{"compound": "CsRbMg2Br3I3", "space_group": "P-6m2", "method": "PBEsol", "formation energy from the elements [eV per atom]": -1.6}
{"compound": "gamma-GaSe", "space_group": "R3m", "method": "LDA", "remark": "doubtful: it includes the strain energy of another functional's geometry", "formation energy from the elements [eV per atom]": -0.6, "experiment": "GaSe (phase not stated): formation enthalpy -146.4 kJ/mol (298 K)"}
{"compound": "Ag6BiSbSe6", "space_group": "R3", "method": "PW91", "remark": "doubtful: it includes the strain energy of another functional's geometry", "formation energy from the elements [eV per atom]": -0.2}
{"compound": "Hg4ZnS5", "space_group": "R3m", "method": "r²SCAN", "formation energy from the elements [eV per atom]": -0.4}
{"compound": "Al3GaN2P2", "space_group": "Pm", "method": "LDA", "remark": "doubtful: it includes the strain energy of another functional's geometry", "formation energy from the elements [eV per atom]": -0.7}
{"compound": "ReMo3S3Se2Te3", "space_group": "Cm", "method": "PBE", "remark": "doubtful: it includes the strain energy of another functional's geometry", "formation energy from the elements [eV per atom]": -0.4}
{"compound": "LiNbS3", "space_group": "R-3", "method": "PBEsol", "formation energy from the elements [eV per atom]": -1.0}
{"compound": "In2SeS", "space_group": "R3m", "system": "2D form, 1L", "method": "PET-OMAD-S+D3(BJ) (machine-learned potential)", "formation energy from the elements [eV per atom]": -0.4}